1. amorphous form of InGaZnO₄, O atom (of a hydroxyl; neighbours Ga at 1.92 Å (which has 4 O), Zn at 2.16 Å (5 O); H at 0.975 Å; 0.97 Å from the defect) at interstitial H (charge +1; as a hydroxyl; nearest metals Ga at 2.3 Å, Zn at 2.4 Å, Zn at 2.6 Å, In at 2.8 Å and In at 2.8 Å), 1 eV broadening, energy scale calibrated to ZnO's measured peak: r2SCAN with a full core hole (remark: such values missed their lab check; a learned potential made the glass; includes a lasting rearrangement of the glass) E_onset (O K-edge, σ = 0.25 Mb) 533.44 eV, normalized first moment of the O K-edge XAS spectrum over 528–548 eV 539.19 eV, energy of the 1st of 2 peaks in the oxygen K-edge X-ray absorption spectrum 536.7 eV, energy position of oxygen K-edge XANES peak 2 of 2 542.6 eV